DFT results

| crystal | symmetry | theory | remark | magnetic moment per atom [μ_B/atom] |
|---|---|---|---|---|
| Nb2IrTe4 | C2/m | DFT-r2SCAN | - | 0.00 |
| ReV<sub>4</sub> | I4/m | DFT-r2SCAN | - | 0.00 |
| Pd<sub>27</sub>Rh<sub>3</sub>Y<sub>10</sub> | I4 | DFT-r2SCAN | the magnetic order is undecided | 0.06 |
| Ti8TaSi15O47N | P1 | DFT-PBEsol | - | 0.00 |
| YB3O6 | C2/c | DFT-r2SCAN | - | 0.00 |
| Cr<sub>2</sub>TiB<sub>4</sub> | Immm | DFT-r2SCAN | - | 0.00 |
| Nb16InPbSi6C8 | P-62m | DFT-r2SCAN | - | 0.00 |
| Mg<sub>2</sub>Ca<sub>7</sub>Te<sub>4</sub>Se<sub>5</sub> | R-3m | DFT-r2SCAN | - | 0.00 |
| InLu<sub>2</sub>Si<sub>2</sub> | P4/mbm | DFT-r2SCAN | - | 0.00 |
| TaZrBaNaO<sub>6</sub> | P4/nmm | DFT-r2SCAN | - | 0.00 |
| Be<sub>26</sub>GeS<sub>27</sub> | F-43m | DFT-r2SCAN | - | 0.00 |
| Fe<sub>16</sub>HgGe<sub>7</sub>O<sub>32</sub> | Cm | r2SCAN+U | the magnetic order is undecided | 0.00 |
| Cu3ZnInSnO6 | C2 | HSEsol | - | 0.00 |
| Ca<sub>5</sub>Si<sub>2</sub>Sb | I4/mcm | DFT-r2SCAN | the magnetic order is undecided | 0.12 |
| PdY<sub>8</sub>Sr<sub>3</sub>F<sub>32</sub> | Cm | DFT-r2SCAN | - | 0.00 |
| ZnLaPO | P4/nmm | DFT-r2SCAN | - | 0.00 |
| HfScMgN<sub>3</sub> | Imm2 | DFT-r2SCAN | - | 0.00 |
| cubic diamond (carbon) | - | DFT-HSE06 | - | 0.00 |
| Cs2La2AsS2 | R-3m | r2SCAN+rVV10 | - | 0.00 |
| Re<sub>2</sub>La<sub>2</sub>Ca<sub>2</sub>O<sub>9</sub> | P321 | DFT-HSE06 | - | 0.00 |
| TaOI<sub>2</sub> | Pmmn | DFT-HSE06 | - | 0.00 |
| Be<sub>4</sub>CdPoTe<sub>4</sub> | Imm2 | r2SCAN+rVV10 | - | 0.00 |
| Ti<sub>3</sub>Mg<sub>2</sub>O<sub>8</sub> | P6<sub>3</sub>mc | DFT-HSE06 | - | 0.00 |
| Al2N2Tl | #156 | DFT-r2SCAN | - | 0.00 |